First-principles data

formula, space group, case, experimental value, functional, E_f [eV/atom]
nickel monosilicide, Pmmn, -, "NiSi (Pnma): formation enthalpy -89.6 kJ/mol, or -0.464 eV/atom (298 K)", DFT-PBE, -0.45
Cd3Br4Cl2, P-1, "two-dimensional crystal, 1 layer", -, r2SCAN+D3(BJ), -1.23